Calculated properties

compound, space group, functional, result
TiVSn, I4/mmm, r²SCAN, nearest-neighbour V–V distance 2.73 Å; shortest Ti–Sn bond length 2.77 Å
Ti2NiRh5, Pbam, r²SCAN, shortest Ni–Rh bond length 2.61 Å; shortest Ti–Rh bond length 2.63 Å
K3PbMn2Cl9, P-3m1, r2SCAN+U+rVV10, shortest Mn–Cl bond length 2.47 Å; shortest Pb–Cl bond length 2.81 Å; shortest K–Cl bond length 3.31 Å
La2Mn3Cu9As7, P-6, r²SCAN, shortest Cu–As bond length 2.43 Å; shortest Mn–As bond length 2.60 Å; shortest La–As bond length 3.08 Å
Ca2La3Sn4, P21/c, r²SCAN, nearest-neighbour Sn–Sn distance 3.01 Å; shortest La–Sn bond length 3.20 Å; shortest Ca–Sn bond length 3.38 Å
SrCa2AsCl3, P4/mmm, r2SCAN+rVV10, shortest Ca–As bond length 2.89 Å; shortest Ca–Cl bond length 2.89 Å; shortest Sr–Cl bond length 2.89 Å
RhPdAl, I4mm, r²SCAN, shortest Rh–Al bond length 2.50 Å; shortest Pd–Al bond length 2.59 Å
CuAgZn, Imm2, r²SCAN, shortest Cu–Zn bond length 2.50 Å; shortest Cu–Ag bond length 2.70 Å